Simulation summary

| Crystal | Space group | Case | Functional | Remark | Result |
|---|---|---|---|---|---|
| rhombohedral CsRb$_{2}$Na$_{3}$As$_{2}$ | R-3m, no. 166 | - | SevenNet-l3i5 (machine-learned potential) | - | formation energy -0.31 eV/atom |
| AlB2P2Sb | P3m1 | on the lattice of GaB2P2Sb | DFT-r2SCAN | without LO-TO splitting | highest zone-center phonon frequency 712 cm-1 |
| orthorhombic Ca$_{2}$MgAsSb | Cmc2$_{1}$, no. 36 | at a pressure of 4 GPa | DFT-HSE06 | - | computed smallest direct gap 1.675 eV |
| cubic Cs$_{6}$OTe$_{2}$ | Fm-3m, no. 225 | - | DFT (LDA) | - | computed band gap 1.33 eV |